Q: What does BLYP give for WP2 (Cmc21)?
A: The density of electronic states g(E) within roughly 0.4 eV on either side of the Fermi level is 0.186 states/eV per atom.

Q: What does DFT-PBEsol give for the Cu-Ga compound Cu11Ga3 (Pm, no. 6)?
A: The density of electronic states g(E) within roughly 0.4 eV on either side of the Fermi level is 0.297 states/eV per atom.

Q: What does DFT-r2SCAN give for neutral vanadium on the ruthenium site in Ta-V-Mo-Ru compound TaVMoRu (P4mm, no. 99) (calculated in a cell of 32 atoms)?
A: The density of electronic states g(E) within roughly 0.4 eV on either side of the Fermi level is 0.554 states/eV per atom.

Q: What does DFT-r2SCAN give for the Ca-In-Sn compound CaIn6Sn (P4/mmm, no. 123) (remark: doubtful)?
A: The density of electronic states g(E) within roughly 0.4 eV on either side of the Fermi level is 0.413 states/eV per atom.

Task: estimate the vdW-DF2 result for a neutral lead vacancy defect in zirconium lead telluride (Zr5Pb3Te) (P63/mcm, no. 193) (calculated in a cell of 36 atoms).
Answer: density of electronic states g(E) within roughly 0.4 eV on either side of the Fermi level 0.662 states/eV per atom

Q: What does r²SCAN-L give for the neutral nitrogen interstitial in Ba-Sr-Ca compound BaSr2Ca3 (P4/mmm, no. 123) (calculated in a cell of 24 atoms)?
A: The density of electronic states g(E) within roughly 0.4 eV on either side of the Fermi level is 1.378 states/eV per atom.

Q: What does DFT-r2SCAN give for O substituting for C (site 1 of 2) in GeSi11C2 (R3m) (1 in 6)?
A: The density of electronic states g(E) within roughly 0.4 eV on either side of the Fermi level is 0.151 states/eV per atom.

Task: estimate the optB88-vdW result for a neutral magnesium vacancy defect (next to 4 Ca and 8 Mg) in Ca-Mg-La compound CaMg5La2 (C2/m, no. 12) (calculated in a cell of 32 atoms).
Answer: density of electronic states g(E) within roughly 0.4 eV on either side of the Fermi level 0.849 states/eV per atom

Q: What does DFT-PBEsol give for CaB4 (calcium tetraboride) (Pnma, no. 62)?
A: The density of electronic states g(E) within roughly 0.4 eV on either side of the Fermi level is 0.038 states/eV per atom.

Q: What does HSE06+D3(BJ) give for I substituting for Te (site 2 of 3) in Pt4S2Se3Te3 (Pm) (8.33% I) (remark: doubtful: it relaxed to a cell whose proportions differ from the given one's by over 8%)?
A: The density of electronic states g(E) within roughly 0.4 eV on either side of the Fermi level is 0.231 states/eV per atom.

Task: estimate the HSE03 result for a neutral oxygen vacancy defect (site 1 of 3) in strontium calcium niobium oxide (Sr2CaNbO6) (P21/c, no. 14) (calculated in a cell of 40 atoms).
Answer: density of electronic states g(E) within roughly 0.4 eV on either side of the Fermi level 0.623 states/eV per atom

Q: What does r²SCAN+SOC give for the neutral nitrogen interstitial in Ti-Pt-Ga compound TiPt6Ga (P4/mmm, no. 123) (calculated in a cell of 32 atoms)?
A: The density of electronic states g(E) within roughly 0.4 eV on either side of the Fermi level is 0.477 states/eV per atom.

Task: estimate the WC result for a neutral gallium self-interstitial in silver gallium germanide (Ag14GaGe) (Amm2, no. 38) (calculated in a cell of 32 atoms).
Answer: density of electronic states g(E) within roughly 0.4 eV on either side of the Fermi level 0.255 states/eV per atom

Q: What does BEEF-vdW give for neutral rhodium on the tantalum site in Ta-Ru-Rh compound TaRu2Rh (P4/mmm, no. 123) (calculated in a cell of 32 atoms)?
A: The density of electronic states g(E) within roughly 0.4 eV on either side of the Fermi level is 0.974 states/eV per atom.

Task: estimate the DFT-r2SCAN result for Ti2Ir2CoCuAl2 (P-4m2).
Answer: density of electronic states g(E) within roughly 0.4 eV on either side of the Fermi level 0.470 states/eV per atom, spin polarization near E_F 33.40 % and largest atomic spin magnetic moment 1.455 μ_B

Q: What does DFT-PBEsol give for magnesium ruthenium cobalt germanide (MgRuCoGe) (F-43m, no. 216)?
A: The density of electronic states g(E) within roughly 0.4 eV on either side of the Fermi level is 0.735 states/eV per atom.